Calculated properties

TiO (P-62m) by DFT-LDA -> energy relative to the C2/m structure -68.63 meV/atom
fluorite-type Al2Cu by EAM (force field) -> energy relative to the C2/m structure 290.4 meV/atom
tetragonal CuTi (P4/mmm) by EAM (force field) -> energy relative to the C2/m structure -148.3 meV/atom